Relaxed structures from a DFT study of CH3 adsorbed on Ru(0001) precovered with 2.0 CH2CHCHCH2 per nm²

They can include metastable forms and reference structures, such as a clean host or a free molecule. Learned potentials proposed many of the starting structures, and made any amorphous part.

A slab (C9H15Ru64), relaxed in rev-vdW-DF2 with the first 32 atoms held:
88
Lattice="10.8425 0 0 -5.4212 9.3898 0 0 0 22.5" pbc="T T F"
Ru 0 1.565 6
Ru 2.711 1.565 6
Ru 5.421 1.565 6
Ru 8.132 1.565 6
Ru -1.355 3.912 6
Ru 1.355 3.912 6
Ru 4.066 3.912 6
Ru 6.777 3.912 6
Ru -2.711 6.26 6
Ru 0 6.26 6
Ru 2.711 6.26 6
Ru 5.421 6.26 6
Ru -4.066 8.607 6
Ru -1.355 8.607 6
Ru 1.355 8.607 6
Ru 4.066 8.607 6
Ru 1.355 0.783 8.138
Ru 4.066 0.783 8.138
Ru 6.777 0.783 8.138
Ru 9.487 0.783 8.138
Ru 0 3.13 8.138
Ru 2.711 3.13 8.138
Ru 5.421 3.13 8.138
Ru 8.132 3.13 8.138
Ru -1.355 5.477 8.138
Ru 1.355 5.477 8.138
Ru 4.066 5.477 8.138
Ru 6.777 5.477 8.138
Ru -2.711 7.825 8.138
Ru 0 7.825 8.138
Ru 2.711 7.825 8.138
Ru 5.421 7.825 8.138
Ru 6.779 3.901 10.229
Ru -1.357 8.594 10.229
Ru 0.008 1.554 10.273
Ru 2.721 1.577 10.257
Ru 5.42 1.557 10.264
Ru 8.142 1.565 10.28
Ru -1.362 3.913 10.27
Ru 1.369 3.907 10.261
Ru 4.066 3.925 10.284
Ru -2.718 6.253 10.272
Ru 0.003 6.269 10.28
Ru 2.724 6.259 10.276
Ru 5.433 6.269 10.263
Ru -4.059 8.618 10.285
Ru 1.359 8.606 10.27
Ru 4.069 8.609 10.271
Ru 6.799 0.771 12.316
Ru 9.449 0.785 12.32
Ru 2.717 3.134 12.318
Ru 5.425 3.119 12.324
Ru 8.114 3.105 12.332
Ru -0.02 3.173 12.326
Ru -1.321 5.466 12.334
Ru 1.317 5.479 12.327
Ru -2.704 7.82 12.327
Ru 5.408 7.843 12.321
Ru 0.02 7.861 12.325
Ru 2.692 7.868 12.315
Ru 1.307 0.805 12.44
Ru 4.068 0.784 12.391
Ru 4.025 5.501 12.44
Ru 6.775 5.483 12.383
C 6.616 4.069 14.139
C -0.053 4.698 14.067
C -1.58 8.807 14.158
H 5.739 3.369 14.321
H -2.456 8.093 14.304
C 3.568 0.805 14.486
C 2.205 1.338 14.477
H -0.065 3.652 14.475
H -0.948 5.205 14.515
H 0.839 5.209 14.503
C 6.382 5.464 14.485
C 5.034 6.021 14.489
C 1.009 0.556 14.589
H 7.524 3.599 14.567
C 3.821 5.272 14.602
H -0.675 8.362 14.609
H 2.131 2.406 14.736
H 4.975 7.092 14.735
H 3.879 4.232 14.938
H -4.324 8.908 14.925
H 0.109 1.058 14.956
H 2.954 5.816 14.987
H 7.15 6.003 15.048
H 4.317 1.36 15.06

A slab (C9H15Ru64), relaxed in rev-vdW-DF2 with the first 32 atoms held:
88
Lattice="10.8425 0 0 -5.4212 9.3898 0 0 0 22.5" pbc="T T F"
Ru 0 1.565 6
Ru 2.711 1.565 6
Ru 5.421 1.565 6
Ru 8.132 1.565 6
Ru -1.355 3.912 6
Ru 1.355 3.912 6
Ru 4.066 3.912 6
Ru 6.777 3.912 6
Ru -2.711 6.26 6
Ru 0 6.26 6
Ru 2.711 6.26 6
Ru 5.421 6.26 6
Ru -4.066 8.607 6
Ru -1.355 8.607 6
Ru 1.355 8.607 6
Ru 4.066 8.607 6
Ru 1.355 0.783 8.138
Ru 4.066 0.783 8.138
Ru 6.777 0.783 8.138
Ru 9.487 0.783 8.138
Ru 0 3.13 8.138
Ru 2.711 3.13 8.138
Ru 5.421 3.13 8.138
Ru 8.132 3.13 8.138
Ru -1.355 5.477 8.138
Ru 1.355 5.477 8.138
Ru 4.066 5.477 8.138
Ru 6.777 5.477 8.138
Ru -2.711 7.825 8.138
Ru 0 7.825 8.138
Ru 2.711 7.825 8.138
Ru 5.421 7.825 8.138
Ru 1.368 3.898 10.25
Ru -1.344 8.609 10.241
Ru 2.716 1.549 10.297
Ru 0.006 1.56 10.272
Ru 5.429 1.567 10.277
Ru 8.129 1.56 10.259
Ru -1.347 3.908 10.264
Ru 4.066 3.91 10.271
Ru 6.785 3.914 10.268
Ru 5.421 6.245 10.287
Ru -2.706 6.253 10.282
Ru 0.002 6.254 10.259
Ru 2.714 6.255 10.265
Ru -4.065 8.601 10.28
Ru 1.369 8.601 10.258
Ru 4.078 8.59 10.251
Ru 6.799 0.774 12.35
Ru 2.745 3.106 12.333
Ru 5.458 3.127 12.314
Ru -0.023 3.159 12.332
Ru 8.1 3.151 12.312
Ru -1.374 5.434 12.339
Ru 6.798 5.463 12.325
Ru -2.684 7.825 12.348
Ru -0.024 7.847 12.334
Ru 5.441 7.794 12.333
Ru 2.68 7.858 12.329
Ru 1.361 0.794 12.386
Ru 4.087 0.762 12.36
Ru 9.481 0.807 12.351
Ru 1.344 5.503 12.364
Ru 4.089 5.471 12.39
C -1.291 8.564 14.049
C 0.169 4.641 14.175
C 2.732 9.303 14.189
C 10.684 0.007 14.311
H 2.681 3.507 14.335
C 2.703 4.64 14.287
H 0.15 3.533 14.387
H 2.75 8.204 14.432
H 5.284 8.27 14.364
H 4.103 0.216 14.47
C 9.401 0.626 14.478
C 1.102 0.679 14.548
C 1.436 5.304 14.479
H -2.188 8.02 14.453
H -0.402 8.064 14.513
H -0.723 5.103 14.637
C 3.984 5.247 14.558
H 7.254 0.362 14.653
H 4.778 4.579 14.907
H 1.884 0.07 15.006
H 9.347 1.58 15.011
H 1.021 1.666 15.019
H 1.423 6.236 15.054
H 3.968 6.213 15.076

A slab (C9H15Ru64), relaxed in rev-vdW-DF2 with the first 32 atoms held:
88
Lattice="10.8425 0 0 -5.4212 9.3898 0 0 0 22.5" pbc="T T F"
Ru 0 1.565 6
Ru 2.711 1.565 6
Ru 5.421 1.565 6
Ru 8.132 1.565 6
Ru -1.355 3.912 6
Ru 1.355 3.912 6
Ru 4.066 3.912 6
Ru 6.777 3.912 6
Ru -2.711 6.26 6
Ru 0 6.26 6
Ru 2.711 6.26 6
Ru 5.421 6.26 6
Ru -4.066 8.607 6
Ru -1.355 8.607 6
Ru 1.355 8.607 6
Ru 4.066 8.607 6
Ru 1.355 0.783 8.138
Ru 4.066 0.783 8.138
Ru 6.777 0.783 8.138
Ru 9.487 0.783 8.138
Ru 0 3.13 8.138
Ru 2.711 3.13 8.138
Ru 5.421 3.13 8.138
Ru 8.132 3.13 8.138
Ru -1.355 5.477 8.138
Ru 1.355 5.477 8.138
Ru 4.066 5.477 8.138
Ru 6.777 5.477 8.138
Ru -2.711 7.825 8.138
Ru 0 7.825 8.138
Ru 2.711 7.825 8.138
Ru 5.421 7.825 8.138
Ru 6.787 3.915 10.242
Ru 4.079 8.593 10.25
Ru 0.003 1.559 10.265
Ru 2.71 1.55 10.287
Ru 5.425 1.558 10.282
Ru 8.133 1.559 10.259
Ru -1.342 3.908 10.259
Ru 1.366 3.895 10.25
Ru 4.067 3.906 10.279
Ru 5.427 6.244 10.296
Ru -2.703 6.262 10.276
Ru -0.004 6.255 10.258
Ru 2.717 6.255 10.27
Ru -4.066 8.605 10.272
Ru -1.347 8.609 10.269
Ru 1.364 8.603 10.265
Ru 6.757 0.738 12.341
Ru 4.087 0.767 12.325
Ru 2.726 3.101 12.332
Ru 5.445 3.129 12.348
Ru -0.034 3.166 12.33
Ru 8.105 3.151 12.334
Ru 1.351 5.501 12.342
Ru -2.675 7.822 12.315
Ru -0.033 7.843 12.312
Ru 5.453 7.801 12.333
Ru 2.686 7.854 12.331
Ru 1.377 0.775 12.389
Ru 9.476 0.807 12.363
Ru -1.329 5.465 12.354
Ru 4.069 5.488 12.383
Ru 6.795 5.457 12.36
C 6.834 3.871 14.049
C -0.015 4.589 14.2
C 2.866 9.328 14.172
C 2.52 4.693 14.306
H 5.377 8.197 14.331
C 5.399 9.33 14.285
H 2.544 3.566 14.359
H 2.848 8.22 14.385
C 9.554 0.602 14.478
H 5.936 3.327 14.452
H 7.722 3.371 14.514
H 0.01 3.493 14.451
H 6.805 4.913 14.469
C 1.236 5.307 14.472
C 3.783 5.364 14.542
H 7.394 0.398 14.636
C 1.259 0.546 14.557
H -0.909 5.034 14.676
H -3.37 9.268 14.908
H 4.561 4.752 15.004
H 1.182 6.264 15.002
H 3.703 6.351 15.015
H 1.244 1.512 15.075
H 9.539 1.532 15.056

A slab (C9H15Ru64), relaxed in rev-vdW-DF2 with the first 32 atoms held:
88
Lattice="10.8425 0 0 -5.4212 9.3898 0 0 0 22.5" pbc="T T F"
Ru 0 1.565 6
Ru 2.711 1.565 6
Ru 5.421 1.565 6
Ru 8.132 1.565 6
Ru -1.355 3.912 6
Ru 1.355 3.912 6
Ru 4.066 3.912 6
Ru 6.777 3.912 6
Ru -2.711 6.26 6
Ru 0 6.26 6
Ru 2.711 6.26 6
Ru 5.421 6.26 6
Ru -4.066 8.607 6
Ru -1.355 8.607 6
Ru 1.355 8.607 6
Ru 4.066 8.607 6
Ru 1.355 0.783 8.138
Ru 4.066 0.783 8.138
Ru 6.777 0.783 8.138
Ru 9.487 0.783 8.138
Ru 0 3.13 8.138
Ru 2.711 3.13 8.138
Ru 5.421 3.13 8.138
Ru 8.132 3.13 8.138
Ru -1.355 5.477 8.138
Ru 1.355 5.477 8.138
Ru 4.066 5.477 8.138
Ru 6.777 5.477 8.138
Ru -2.711 7.825 8.138
Ru 0 7.825 8.138
Ru 2.711 7.825 8.138
Ru 5.421 7.825 8.138
Ru 1.353 3.909 10.249
Ru -1.329 8.61 10.223
Ru 0.003 1.562 10.272
Ru 2.717 1.556 10.259
Ru 5.417 1.557 10.27
Ru 8.139 1.556 10.267
Ru -1.346 3.916 10.286
Ru 4.061 3.91 10.263
Ru 6.784 3.914 10.278
Ru 2.715 6.246 10.275
Ru 5.419 6.247 10.28
Ru -2.715 6.253 10.256
Ru -0.01 6.256 10.298
Ru -4.061 8.6 10.278
Ru 1.372 8.593 10.272
Ru 4.069 8.593 10.268
Ru 9.494 0.733 12.316
Ru 1.315 0.775 12.332
Ru 4.066 0.75 12.32
Ru 6.798 0.795 12.344
Ru -0.005 3.084 12.341
Ru 5.461 3.095 12.325
Ru 8.113 3.08 12.335
Ru 1.355 5.508 12.324
Ru 6.774 5.475 12.335
Ru 0.025 7.826 12.341
Ru 2.711 7.841 12.319
Ru 5.404 7.85 12.315
Ru 2.718 3.088 12.383
Ru -1.359 5.431 12.433
Ru 4.087 5.486 12.39
Ru -2.71 7.827 12.365
C 6.773 2.337 14.069
C 1.415 2.5 14.183
C -1.445 8.389 14.158
C 2.702 4.677 14.314
H 0.45 3.038 14.401
H 1.722 5.229 14.361
C -2.466 6.085 14.428
H -0.424 7.95 14.369
H 6.769 1.298 14.492
H 7.67 2.838 14.515
H 5.875 2.855 14.492
C 2.632 3.248 14.495
C -2.588 7.538 14.464
H 3.939 0.027 14.573
H 1.364 1.488 14.629
C -1.244 5.358 14.604
C 3.879 5.47 14.564
H 7.431 5.543 14.633
H 3.714 6.491 14.922
H -1.332 4.337 14.984
H -0.385 5.903 15.007
H -3.446 7.962 14.992
H 3.431 2.756 15.057
H 4.717 4.962 15.057
